[DFT (r2SCAN)] tetragonal TiAl2Si (space group I4/mmm): absorption of a small sphere in water (400 to 700 nm) = 8.7 μm²/μm³, absorption of a small sphere in water (700 to 1350 nm) = 3.4 μm²/μm³
[DFT (r2SCAN)] orthorhombic Zr4AuC2 (space group Cmcm): absorption of a small sphere in water (400 to 700 nm) = 17 μm²/μm³, absorption of a small sphere in water (700 to 1350 nm) = 6.6 μm²/μm³
[DFT (r2SCAN)] monoclinic Pd3AgTe (space group P2_1/m): absorption of a small sphere in water (400 to 700 nm) = 19 μm²/μm³, absorption of a small sphere in water (700 to 1350 nm) = 5.0 μm²/μm³
[DFT (r2SCAN)] orthorhombic Pd6PtGa2 (space group Fmmm): absorption of a small sphere in water (400 to 700 nm) = 20 μm²/μm³, absorption of a small sphere in water (700 to 1350 nm) = 4.3 μm²/μm³
[DFT (r2SCAN)] tetragonal YMnCoSi2 (space group I-4m2): absorption of a small sphere in water (400 to 700 nm) = 15 μm²/μm³, absorption of a small sphere in water (700 to 1350 nm) = 6.0 μm²/μm³
[r2SCAN+rVV10] La2AsTe (space group R-3m): absorption of a small sphere in water (400 to 700 nm) = 7.7 μm²/μm³, absorption of a small sphere in water (700 to 1350 nm) = 17 μm²/μm³
[r2SCAN+rVV10] monoclinic Ag3ZrBr2Cl6 (space group C2/m): absorption of a small sphere in water (400 to 700 nm) = 4.9 μm²/μm³, absorption of a small sphere in water (700 to 1350 nm) = 5.1 μm²/μm³
[DFT (r2SCAN)] tetragonal Pt5Ag2ZnB2 (space group P4/mbm): absorption of a small sphere in water (400 to 700 nm) = 18 μm²/μm³, absorption of a small sphere in water (700 to 1350 nm) = 5.4 μm²/μm³